Calculated properties

Crystal	System	Method	Isotropic ¹⁴N hyperfine coupling a [MHz]	Axial ¹⁴N hyperfine coupling b (A∥ = a + 2b) [MHz]	Quadrupole coupling eQVzz/h of ¹⁴N [MHz]	Net spin on the atom (in its Voronoi cell) [electrons]
β-silicon nitride	H–vacancy complex (H$_{\mathrm{i}}$–V$_{\mathrm{N}}$), charge -3, spin 1/2, on the N site with 3 Si at a mean 1.74 Å, about Cs symmetry, nucleus: N with 3 Si at 1.68 to 2.06 Å, 2.06 Å from the atom with the most spin	PBEsol on HSE06 geometries	37.1	1.78	-2.05	0.053